We ran ωB97X-D3(BJ) on the gas-phase ligand exchange Ti(N(CH3)2)4 + AlH(CH3)2 → TiH(N(CH3)2)3 + Al(N(CH3)2)(CH3)2 and found that its R_Ti–N (reacting bond in reactant 1) is 1.90 Å, its Mayer's bond order for the reacting titanium-nitrogen bond in the first-listed reactant is 0.96, its Ti Hirshfeld charge (first reactant) is 0.51 e, its length of the aluminum–hydrogen bond that reacts in the second reactant is 1.59 Å, its Mayer bond order of the second reactant's reacting aluminum–hydrogen bond is 0.94 and its charge on the aluminum centre in the second reactant by Hirshfeld partitioning is 0.55 e.
We ran RPBE//r2SCAN+rVV10 on the reaction Sn* + 4 F* + NH3(g) → Sn vacancy + SnF4(NH3)(g) at a top Sn atom (originally bonded to 6 F) on SnF4(001) (1.65 nm² cell) (remark: not checked against measurements) and found that its overall reaction energy, normalised to the number of atoms removed is 0.54 eV.
When the reaction SiH3* → SiH2* + H* (decomposition of an adsorbed fragment; the group's H moves to a surface Si atom that is two bonds from its site) at two neighbouring atoms of a step's edge (Si-SiH3 and bare Si) on 4H-SiC(000-1) with single-bilayer steps and hydrogen passivation everywhere but the reaction site (periodic surface cell, 2.62 nm²) is calculated with transition-state theory on rev-vdW-DF2//r2SCAN+rVV10 (remark: r2SCAN+rVV10 missed its lab check on barriers), the log₁₀ of the first-order rate constant for barrier crossing at 1100 °C, in s⁻¹ is 11.4, the log₁₀ of the first-order rate constant for barrier crossing at 1350 °C, in s⁻¹ is 11.6 and the log₁₀ of the first-order rate constant for barrier crossing at 1600 °C, in s⁻¹ is 11.8.
When the reaction SiH2Cl2(g) + Cl* → H* + SiHCl3(g) (exchange with a surface group; the two bonds swap partners) at a surface Ge atom on Cl-covered Ge(110) (1.36 nm² cell) is calculated with transition-state theory on RPBE//r2SCAN+rVV10 (remark: not checked against measurements; includes the strain of a crowded layer), the log10 of the reaction rate per free site in s⁻¹ from the gas at 1 Torr and 300 °C is -23.6, the log10 of the reaction rate per free site in s⁻¹ from the gas at 1 Torr and 400 °C is -19.9 and the log10 of the reaction rate per free site in s⁻¹ from the gas at 1 Torr and 500 °C is -17.2.
We ran r2SCAN + harmonic transition-state theory on a Si dangling bond (backed by three Si, a model of the Pb1 centre) near the interface of SiO2/Si(001) interface (model 2) (1.1 Å into the Si from interface 2, total charge 0, reaction: Si-H → H in one of that atom's back bonds) (remark: one path at one site in one model; the bonds that change differ from those named; an end point may not be fully relaxed; more than one step, with one saddle converged; only H's modes are counted; no tunnelling; the same calculation in HSE06 missed its lab check) and found that its factor by which the forward reaction is faster with hydrogen than with deuterium at 125 °C is 1.9 and its factor by which the forward reaction is faster with hydrogen than with deuterium at 400 °C is 1.6.
When the etch step (*N)2SiF2 + HF(g) → (*N)SiF3 + *NH (HF breaking the Si-N back bond; once the site has reacted with 1 HF) on NH2/NH-terminated a-Si3N4 (4.3 NH2 nm⁻², 4.3 NH nm⁻²) (Si site with initial bond lengths Si-F 1.59, 1.61 Å and Si-N 1.73, 1.75 Å, breaking the 1.73 Å bond, 1.16 nm² cell) is calculated with HSE06-D3(BJ)//r2SCAN+rVV10 (remark: not checked against measurements; one patch of a glass that a learned potential made; one site of one small amorphous model; the surface is metastable, as it has a lower form), the E_ads = E(surface + reactant) − E(surface) − E(reactant) is -0.39 eV.
We ran r2SCAN+rVV10 on CF4/a-InGaZnO4 with 6.9 surface OH groups per nm² (not dissociated, surface concentration 0.86E14 cm-2) (remark: not checked against measurements; one small patch, and a learned potential made the glass; the surface is metastable, as it has a lower form) and found that its E_ad (negative values indicate attraction to the surface) is -0.35 eV.
We ran ωB97X-D3(BJ) on gaseous HfCp(OH)3⁺ (doublet, cation of: (cyclopentadienyl)trihydroxohafnium) and found that its highest hydroxo-ligand spin population (Hirshfeld) is 0.04.